amorphous In-Ga-Zn-O (In:Ga:Zn = 2:3:1), In atom (bonded to 5 O and 1 H; to 6 O without the defect; 2.23 Å from the defect) at an O vacancy with one H 2.1 Å away (charge -1; as H on metal; the missing O was bonded to 1 In and 2 Ga; the metals nearest to the vacant site are Ga at 1.6 Å, Ga at 1.6 Å, In at 2.3 Å, Ga at 3.5 Å and Ga at 3.8 Å)
functional: r2SCAN meta-GGA
remark: such values missed their lab check, which had only other elements; a learned potential made the glass; metals trap two of the electrons, and in HSE06 such forms are almost never as stable as charge +1
¹¹⁵In quadrupolar coupling constant C_Q: 151 MHz
quadrupole asymmetry parameter η: 0.50

amorphous indium-gallium oxide (1:2 In:Ga), In atom (bonded to 6 O; to 7 O without the defect; 2.28 Å from the defect) at an O vacancy (charge +2; the missing O was bonded to 3 In and 1 Ga; nearest metals Ga at 2.3 Å, In at 2.3 Å, In at 2.4 Å, In at 2.7 Å and Ga at 2.9 Å)
functional: r2SCAN meta-GGA
remark: such values missed their lab check, which had only other elements; a learned potential made the glass
¹¹⁵In quadrupolar coupling constant C_Q: 112 MHz
quadrupole asymmetry parameter η: 0.59

amorphous In-Ga-Zn-O (In:Ga:Zn = 10:1:1), In atom (bonded to 6 O; 3.64 Å from the defect) at interstitial H (charge +1; as a hydroxyl; nearest metals Ga at 2.4 Å, In at 2.6 Å, In at 2.8 Å, In at 2.9 Å and Zn at 3.2 Å)
functional: HSE06 on r²SCAN geometries
remark: such values missed their lab check, which had only other elements; a learned potential made the glass; includes a lasting rearrangement of the glass
¹¹⁵In quadrupolar coupling constant C_Q: -140 MHz

amorphous In2O3 (a-In2O3), In atom (bonded to 5 O and 1 H; to 6 O without the defect; 1.95 Å from the defect) at an O vacancy holding one H (charge +1; as H on metal; the missing O was bonded to 3 In; nearest metals In at 2.1 Å, In at 2.2 Å, In at 2.3 Å, In at 3.1 Å and In at 3.2 Å)
functional: LAK on r²SCAN geometries
remark: such values missed their lab check, which had only other elements; a learned potential made the glass; the sign means little, as η is near 1
¹¹⁵In quadrupolar coupling constant C_Q: -87 MHz

amorphous indium-gallium oxide (3:1 In:Ga), In atom (bonded to 6 O; 2.52 Å from the defect) at interstitial H (charge -1; as a hydroxyl; nearest metals In at 2.5 Å, Ga at 2.7 Å, In at 2.8 Å, In at 2.8 Å and In at 3.1 Å)
functional: LAK on r²SCAN geometries
remark: such values missed their lab check, which had only other elements; a learned potential made the glass; metals trap two of the electrons, and in HSE06 such forms are almost never as stable as charge +1
¹¹⁵In quadrupolar coupling constant C_Q: -267 MHz

amorphous In-Ga-Zn-O (In:Ga:Zn = 2:1:1), In atom (with a share of the trapped electrons; neighbours O at 2.19, 2.23, 2.25 and 2.26 Å; nearest metal Ga at 2.61 Å; 1.61 Å from the defect) at an O vacancy (charge 0; the missing O was bonded to 1 In and 2 Ga; nearest metals In at 1.6 Å, Ga at 1.7 Å, Ga at 2.2 Å, Zn at 3.4 Å and Zn at 3.5 Å)
functional: LAK on r²SCAN geometries
remark: such values missed their lab check, which had only other elements; a learned potential made the glass
¹¹⁵In quadrupolar coupling constant C_Q: 246 MHz
quadrupole asymmetry parameter η: 0.79

amorphous InGaZnO4 (a-InGaZnO4), In atom (neighbours O at 2.10, 2.20, 2.23, 2.24 and 2.41 Å; H at 1.80 Å; nearest metal Zn at 3.09 Å; 1.8 Å from the defect) at an O vacancy with one H 3.4 Å away (charge -1; as H on metal; the missing O was bonded to 3 In and 1 Ga; the metals nearest to the vacant site are Ga at 1.5 Å, Zn at 1.9 Å, Ga at 2.2 Å, Zn at 3.2 Å and Ga at 3.3 Å)
functional: r2SCAN meta-GGA
remark: such values missed their lab check, which had only other elements; a learned potential made the glass; metals trap two of the electrons, and in HSE06 such forms are almost never as stable as charge +1
¹¹⁵In quadrupolar coupling constant C_Q: -290 MHz
quadrupole asymmetry parameter η: 0.73

amorphous In-Ga-Zn oxide (In:Ga:Zn = 1:1:4), In atom (bonded to 5 O; 3.80 Å from the defect) at an O vacancy with one H 4.2 Å away (charge -1; as H on metal; the missing O was bonded to 1 In and 3 Zn; the metals nearest to the vacant site are Ga at 1.5 Å, In at 1.8 Å, Zn at 2.5 Å, Zn at 2.6 Å and Zn at 3.3 Å)
functional: r2SCAN meta-GGA
remark: such values missed their lab check, which had only other elements; a learned potential made the glass; metals trap two of the electrons, and in HSE06 such forms are almost never as stable as charge +1
¹¹⁵In quadrupolar coupling constant C_Q: -52 MHz
quadrupole asymmetry parameter η: 0.74

amorphous indium-zinc oxide (2:1 In:Zn), In atom (bonded to 5 O and 1 H; to 5 O without the defect; 1.87 Å from the defect) at interstitial H (charge -1; as H on metal; nearest metals In at 1.8 Å, In at 1.9 Å, Zn at 2.6 Å, In at 3.2 Å and Zn at 3.5 Å)
functional: LAK on r²SCAN geometries
remark: such values missed their lab check, which had only other elements; a learned potential made the glass; usually not the lowest form at this charge
¹¹⁵In quadrupolar coupling constant C_Q: 118 MHz

amorphous In-Ga-Zn-O (In:Ga:Zn = 3:1:1), In atom (bonded to 4 O; 3.64 Å from the defect) at an O vacancy (charge 0; the missing O was bonded to 2 In and 2 Zn; nearest metals In at 1.6 Å, In at 1.8 Å, Zn at 2.3 Å, Zn at 2.5 Å and Zn at 3.2 Å)
functional: r2SCAN meta-GGA
remark: such values missed their lab check, which had only other elements; a learned potential made the glass; includes a lasting rearrangement of the glass
¹¹⁵In quadrupolar coupling constant C_Q: -260 MHz
quadrupole asymmetry parameter η: 0.16

amorphous In-Ga-Zn-O (In:Ga:Zn = 5:1:3), In atom (bonded to 6 O at 2.18 to 2.39 Å), defect-free, quenched sample 5
functional: HSE06 on r²SCAN geometries
remark: such values missed their lab check, which had only other elements; a learned potential made the glass
¹¹⁵In quadrupolar coupling constant C_Q: 213 MHz

amorphous In-Ga-Zn oxide (In:Ga:Zn = 5:1:6), In atom (bonded to 6 O; 3.92 Å from the defect) at an O vacancy holding one H (charge +1; as H on metal; the missing O was bonded to 4 Zn; nearest metals Zn at 1.9 Å, Zn at 1.9 Å, Zn at 1.9 Å, Zn at 2.2 Å and Ga at 3.4 Å)
functional: r2SCAN meta-GGA
remark: such values missed their lab check, which had only other elements; a learned potential made the glass; the sign means little, as η is near 1
¹¹⁵In quadrupolar coupling constant C_Q: -139 MHz
quadrupole asymmetry parameter η: 0.97

amorphous indium-gallium oxide (2:1 In:Ga), In atom (bonded to 5 O; to 6 O without the defect; 2.69 Å from the defect) at interstitial H (charge -1; as H on metal; nearest metals In at 1.7 Å, In at 2.7 Å, In at 2.9 Å, In at 3.3 Å and In at 3.4 Å)
functional: LAK on r²SCAN geometries
remark: such values missed their lab check, which had only other elements; a learned potential made the glass; usually not the lowest form at this charge; includes a lasting rearrangement of the glass
¹¹⁵In quadrupolar coupling constant C_Q: -193 MHz

amorphous indium-zinc oxide (5:1 In:Zn), In atom (bonded to 5 O; to 6 O without the defect; 3.68 Å from the defect) at interstitial H (charge -1; as H on metal; nearest metals In at 1.9 Å, In at 2.0 Å, In at 2.9 Å, In at 3.1 Å and In at 3.3 Å)
functional: r2SCAN meta-GGA
remark: such values missed their lab check, which had only other elements; a learned potential made the glass; usually not the lowest form at this charge; includes a lasting rearrangement of the glass
¹¹⁵In quadrupolar coupling constant C_Q: 352 MHz
quadrupole asymmetry parameter η: 0.54

amorphous In-Zn oxide (In:Zn = 1:1), In atom (bonded to 4 O; to 5 O without the defect; 1.94 Å from the defect) at an O vacancy (charge +2; the missing O was bonded to 1 In and 3 Zn; nearest metals In at 1.9 Å, Zn at 2.2 Å, Zn at 2.6 Å, Zn at 3.0 Å and Zn at 3.3 Å)
functional: r2SCAN meta-GGA
remark: such values missed their lab check, which had only other elements; a learned potential made the glass; includes a lasting rearrangement of the glass
¹¹⁵In quadrupolar coupling constant C_Q: 337 MHz
quadrupole asymmetry parameter η: 0.61

amorphous In-Ga-Zn oxide (In:Ga:Zn = 3:2:1), In atom (bonded to 5 O; 3.59 Å from the defect) at an O vacancy (charge 0; the missing O was bonded to 1 In, 1 Ga and 2 Zn; nearest metals In at 1.7 Å, Zn at 1.9 Å, Zn at 2.2 Å, Ga at 2.6 Å and In at 3.6 Å)
functional: LAK on r²SCAN geometries
remark: such values missed their lab check, which had only other elements; a learned potential made the glass; includes a lasting rearrangement of the glass
¹¹⁵In quadrupolar coupling constant C_Q: -185 MHz

amorphous In-Ga-Zn-O (In:Ga:Zn = 1:3:6), In atom (bonded to 5 O; 3.57 Å from the defect) at an O vacancy holding one H (charge -1; as H on metal; the missing O was bonded to 3 In and 1 Zn; nearest metals In at 2.1 Å, Zn at 2.3 Å, In at 2.4 Å, In at 2.4 Å and In at 3.1 Å)
functional: LAK on r²SCAN geometries
remark: such values missed their lab check, which had only other elements; a learned potential made the glass; it may ionize in a larger cell; metals trap two of the electrons, and in HSE06 such forms are almost never as stable as charge +1
¹¹⁵In quadrupolar coupling constant C_Q: -143 MHz

amorphous indium-zinc oxide (1:2 In:Zn), In atom (bonded to 6 O; 2.61 Å from the defect) at interstitial H (charge -1; as a hydroxyl; nearest metals In at 2.4 Å, Zn at 2.5 Å, Zn at 2.5 Å, In at 2.6 Å and Zn at 3.4 Å)
functional: r2SCAN meta-GGA
remark: such values missed their lab check, which had only other elements; a learned potential made the glass; it may ionize in a larger cell; metals trap two of the electrons, and in HSE06 such forms are almost never as stable as charge +1
¹¹⁵In quadrupolar coupling constant C_Q: 95 MHz
quadrupole asymmetry parameter η: 0.85

amorphous In-Ga-Zn-O (In:Ga:Zn = 2:1:3), In atom (bonded to 6 O; 2.63 Å from the defect) at interstitial H (charge -1; as a hydroxyl; nearest metals Zn at 2.6 Å, Zn at 2.6 Å, In at 2.6 Å, In at 2.8 Å and In at 2.8 Å)
functional: r2SCAN meta-GGA
remark: such values missed their lab check, which had only other elements; a learned potential made the glass; it may ionize in a larger cell; metals trap two of the electrons, and in HSE06 such forms are almost never as stable as charge +1; includes a lasting rearrangement of the glass
¹¹⁵In quadrupolar coupling constant C_Q: 147 MHz
quadrupole asymmetry parameter η: 0.14

amorphous indium-zinc oxide (1:3 In:Zn), In atom (bonded to 5 O and 1 H; to 5 O without the defect; 1.95 Å from the defect) at interstitial H (charge -1; as H on metal; nearest metals Zn at 1.6 Å, In at 1.9 Å, Zn at 2.4 Å, Zn at 3.1 Å and Zn at 3.4 Å)
functional: r2SCAN meta-GGA
remark: such values missed their lab check, which had only other elements; a learned potential made the glass; usually not the lowest form at this charge
¹¹⁵In quadrupolar coupling constant C_Q: -119 MHz
quadrupole asymmetry parameter η: 0.88

amorphous In-Ga-Zn-O (In:Ga:Zn = 4:1:1), In atom (bonded to 6 O; 2.47 Å from the defect) at an O vacancy (charge +2; the missing O was bonded to 4 In; nearest metals In at 2.0 Å, In at 2.3 Å, In at 2.5 Å, In at 2.6 Å and In at 3.1 Å)
functional: HSE06 on r²SCAN geometries
remark: such values missed their lab check, which had only other elements; a learned potential made the glass; includes a lasting rearrangement of the glass
¹¹⁵In quadrupolar coupling constant C_Q: 313 MHz

amorphous indium-gallium oxide (1:1 In:Ga), In atom (bonded to 5 O; 3.71 Å from the defect) at interstitial H (charge -1; as a hydroxyl; nearest metals Ga at 2.4 Å, In at 2.7 Å, In at 2.8 Å, Ga at 3.0 Å and Ga at 3.1 Å)
functional: r2SCAN meta-GGA
remark: such values missed their lab check, which had only other elements; a learned potential made the glass; it may ionize in a larger cell; metals trap two of the electrons, and in HSE06 such forms are almost never as stable as charge +1
¹¹⁵In quadrupolar coupling constant C_Q: 257 MHz
quadrupole asymmetry parameter η: 0.14

amorphous In-Ga-Zn-O (In:Ga:Zn = 2:1:2), In atom (bonded to 6 O at 2.10 to 2.58 Å), defect-free, quenched sample 6
functional: r2SCAN meta-GGA
remark: such values missed their lab check, which had only other elements; a learned potential made the glass
¹¹⁵In quadrupolar coupling constant C_Q: 159 MHz
quadrupole asymmetry parameter η: 0.56

amorphous In-Ga-Zn-O (In:Ga:Zn = 1:2:1), In atom (bonded to 5 O at 2.06 to 2.30 Å), defect-free, quenched sample 7
functional: r2SCAN meta-GGA
remark: such values missed their lab check, which had only other elements; a learned potential made the glass
¹¹⁵In quadrupolar coupling constant C_Q: 233 MHz
quadrupole asymmetry parameter η: 0.27